First-principles data

We ran DFT (r2SCAN) on oxygen vacancy (V_O) in the vicinity of the SiO2/GaN(1-100) interface (0.7 Å into the amorphous SiO2 from interface 1, total charge +2, reaction: H in the O vacancy + H on a nearby anion → the vacancy + H2) (remark: one path at one site in one model; the H2 is bound to the site; only H's modes are counted, with one too many at the saddle; not checked against measurements) and found that its zero-point correction to the forward barrier (with hydrogen) is -0.015 eV, its zero-point correction to the forward barrier (with deuterium) is -0.011 eV, its zero-point correction to the reverse barrier (with hydrogen) is 0.069 eV, its zero-point correction to the reverse barrier (with deuterium) is 0.049 eV, its zero-point correction to the reaction energy (with hydrogen) is -0.084 eV and its zero-point correction to the reaction energy (with deuterium) is -0.060 eV.
We ran r²SCAN molecular dynamics on the O primary knock-on atom (PKA) in indium gallium zinc oxide (InGaZnO4) (layered, Ga/Zn-ordered structure, axes b < a < c, bonded to 2 Ga and 2 Zn, 182-atom cell at 0 K, kicked about 3° off [-100], 58° from pointing at a bonded neighbour, on a line that passes 0.5 Å from the Ga atom 3.9 Å ahead, one trajectory after a recoil of 24.8 eV) (remark: may be off, as a trajectory didn't conserve energy well) and found that its potential energy over the perfect crystal's (at 27.81 fs) is 10.47 eV, its potential energy over the perfect crystal's (at 41.12 fs) is 12.16 eV, its potential energy over the perfect crystal's (at 62.54 fs) is 14.51 eV, its potential energy over the perfect crystal's (at 94.19 fs) is 16.88 eV, its potential energy over the perfect crystal's (at 138.45 fs) is 15.03 eV and its potential energy over the perfect crystal's (at 207.8 fs) is 15.19 eV.